Task: estimate the DFT (LDA) result for wurtzite GaN containing 33.3 at.% yttrium relative to total cations ((0001) film at -3% biaxial strain, one quasi-random Ga32Y16N48 cell) (remark: not checked against measurements).
Answer: c-axis longitudinal acoustic velocity with piezoelectric stiffening 6.83 km s⁻¹

Q: What does optB88-vdW//rev-vdW-DF2 give for the CH3 adsorbate on the Co/Si-terminated CoSi2(110) facet (remark: the same calculation in rev-vdW-DF2 missed its lab check on binding energies)?
A: The Gibbs adsorption energy within the harmonic approximation at 200 °C and 10 Pa is -1.02 eV, the Gibbs adsorption energy within the harmonic approximation at 300 °C and 10 Pa is -0.78 eV and the Gibbs adsorption energy within the harmonic approximation at 400 °C and 10 Pa is -0.54 eV.

Q: What does r²SCAN on HSE06 geometries give for the F interstitial complexed with the F interstitial in 4H-SiC (4H polytype, charge -1, spin 1/2, about Cs symmetry, nucleus: C with 3 Si at 1.81 to 1.86 Å, with the most spin) (remark: this charge is never the stable one; in a test radical the isotropic part was over 25% off the all-electron value)?
A: The isotropic HFCC for ¹³C is 139 MHz and the dipolar ¹³C hyperfine coupling constant T (A∥ = a_iso + 2T) is 71.4 MHz.

Task: estimate the r²SCAN+rVV10 result for the ligand transfer Cl* + Zn(C2H5)2 → C2H5* + ZnCl(C2H5), which hands C2H5 to a top Ni atom (originally bonded to 5 Cl) on (10-14) NiCl2 surface (1.44 nm² cell) (remark: this method missed its lab check on barriers; a lower path may exist; a spin crossing wasn't calculated; its electronic state is in doubt; the saddle may be that of another motion).
Answer: Ea from the adsorbed state 1.34 eV, relative energy of the transition state, with the separated reactants as zero 0.41 eV, reverse activation energy from an intermediate 0.74 eV and effective barrier including desorption, defined as the largest rise from any state to a later state 1.65 eV

Task: estimate the ωB97M(2)//PBE0-D3(BJ) result for the gas-phase reaction Al(CH2CHCH2)I2 → AlI + CH2CHCH2I (remark: not checked against measurements).
Answer: ΔHr(T = 298 K) 246.4 kJ mol⁻¹

Task: estimate the transition-state theory on r²SCAN+rVV10 result for the reaction [C4H4N]* + MoO2Cl2 → Cl* + [C4H4N]MoO2Cl at a full inhibitor layer of pyrrole (bound by pyrrole + OH* → C4H4N* + H2O; 2.7 per nm²) on a-Al2O3 with an OH site density of 7.2 sites/nm² (1.11 nm² cell, gas at 10 Pa) (remark: not checked against measurements; one patch of a glass that a learned potential made; the slab has a lower form; with estimated vibrations).
Answer: lg(r_net / s⁻¹) per site, competing pathways excluded, T = 250 °C -3.9, lg(r_net / s⁻¹) per site, competing pathways excluded, T = 400 °C -3.3 and lg(r_net / s⁻¹) per site, competing pathways excluded, T = 550 °C -2.9

Task: estimate the rev-vdW-DF2 result for a 4-atom Ta cluster on monolayer MoS2 (lowest form found, unreacted with the surface) (remark: the same calculation in r2SCAN+rVV10 missed its lab check; a much lower form may have been missed; rests on an intact structure that is metastable against reacting with the surface).
Answer: dissociation energy into adsorbed 2-atom and 2-atom clusters 6.11 eV

Q: What does RPBE//rev-vdW-DF2 give for the reaction SiHF3* → SiF3* + H* on Rh(111) (remark: it probably has a faster way to split; no saddle was found on the path; the reactant is unbound in this method, so this means little; the top lies below the separated reactants or products)?
A: The ΔE_max of the proposed path vs. adsorbed reactant is -0.03 eV.

Task: estimate the r²SCAN + transition-state theory with a kT/h prefactor result for an As dangling bond (backed by one As, one Ga and one In) near the interface of Al2O3 on As-terminated In0.5Ga0.5As(001) (1.3 Å into the In0.5Ga0.5As from interface 1, the upper As-terminated (001) face of In0.5Ga0.5As against Al2O3, total charge 0, reaction: As-H + H′2 → As-H′ + HH′) (remark: one path at one site in one model; not checked against measurements).
Answer: log₁₀ of the forward reaction rate (s⁻¹) including zero-point energy at 125 °C -12.9, log₁₀ of the forward reaction rate (s⁻¹) including zero-point energy at 400 °C -2.1, common logarithm of the zero-point-corrected back-reaction rate in s⁻¹ at 125 °C -7.5 and common logarithm of the zero-point-corrected back-reaction rate in s⁻¹ at 400 °C 1.0

Q: What does rev-vdW-DF2 give for cyclo-CH(SiCl3)CHCHCHCH adsorbed on the Co/Si-terminated CoSi(100) surface?
A: The nearest-neighbour Cl_ads–Co_surf distance is 2.48 Å, the nearest-neighbour C_ads–Co_surf distance is 2.06 Å, the nearest-neighbour C_ads–Si_surf distance is 2.41 Å, the maximum Cl-Si bond length within the adsorbate is 2.11 Å, the Si–C bond distance in the adsorbate is 1.85 Å and the maximum C-C bond length within the adsorbate is 1.53 Å.

Q: What does r²SCAN+rVV10 give for strontium-doped Hf0.25Zr0.75O2 in the polar Pca2_1 phase, Sr on 3.12% of cation sites with compensating V_O on 1.56% of O sites (stress-free, one quasi-random Zr24Hf7SrO63 cell, single domain, axis 1 the long one and 3 along the polarization as counted from fluorite)?
A: The clamped-ion contribution to the piezoelectric constant e33 is 0.60 C/m², the e33, ionic part is -2.17 C/m² and the clamped-ion C33 is 417 GPa.

Task: estimate the r²SCAN+rVV10 result for the etch step *RuF4 + *F → RuF5(g) (the Ru is an adatom, and takes F from the terrace) on Ru(0001) with a terrace F coverage of 4.0 nm⁻² (1.01 nm² cell) (remark: its electronic state is in doubt).
Answer: Ru-F separation at the saddle point (bond formed in the reaction) 2.59 Å, length of the shortest of 3 scissile Ru-F bonds in the transition-state geometry 2.14 Å, Ru–F separation at the saddle point (longest of 3 bonds broken in the reaction) 3.34 Å and ω_imag at the TS, lower bound on its absolute value 133 cm-1

Q: What does rev-vdW-DF2 give for the elementary step *CHNH2 → *CHNH + *H over Sc/Si-terminated ScSi(010) (lattice parameters ordered c < a < b) (remark: not checked against measurements)?
A: The energy change of the surface reaction, each species adsorbed on its own is -0.76 eV.

Task: estimate the rev-vdW-DF2 result for gaseous C2H4Cl6Si2 (SMILES Cl[Si](Cl)(Cl)CC[Si](Cl)(Cl)Cl) (from the crystal with space group P21/c, 2 formula units per primitive cell).
Answer: dipole moment μ 0.00 D, lowest vibrational frequency in the harmonic approximation 17 cm-1, mean r(Si–Cl) 2.050 Å and mean r(Si–C) 1.864 Å

Task: estimate the transition-state theory on RPBE//r²SCAN+rVV10 result for the etch step (*Ge)2(*GeH)GeH + MeOH(g) → (*Ge)2(*GeH)Ge(OCH3) + H2(g) (MeOH replacing H) on Ge(100)-2×1 with the dangling bond of every dimer atom saturated by one H (1.28 nm² cell) (remark: r2SCAN+rVV10 missed its lab check on barriers).
Answer: log10 of the elementary-step rate per free surface site in s⁻¹ from the gas at p = 1 Torr and T = 25 °C -28.6, log10 of the elementary-step rate per free surface site in s⁻¹ from the gas at p = 1 Torr and T = 250 °C -15.5 and log10 of the elementary-step rate per free surface site in s⁻¹ from the gas at p = 1 Torr and T = 600 °C -8.3

Task: estimate the rev-vdW-DF2 result for the (112) slab of tetragonal MoSi2 with one Hf atom substituted at the Mo site 5.0 Å below its Si-terminated surface (remark: this method missed its lab check on pure metals).
Answer: substitution energy of Hf for Mo relative to bulk Hf and bulk Mo 1.06 eV